DFT results

AlGa₂SbAs₂ (1 0 0) [I-4m2], film 8.2 angstroms in thickness
functional: PBEsol
electron affinity: 4.11 eV